At the r2SCAN+rVV10 level, a rearranged form of fluorinated α-Al2O3(1-102), with terminal F and bridging F, after adsorbing 3.3 HF per nm² (periodic surface cell, 1.22 nm² in area) (remark: a rebuilt layer, which a real surface needn't reach; from a provisional projection) shows a back-bond strength as mean ICOHP before modification, O–Al bonds that stay intact at surface O bonding to 1 added H of -6.17 eV and an average O-Al back-bond ICOHP after surface modification (unbroken bonds, surface O with 1 added H) of -4.79 eV.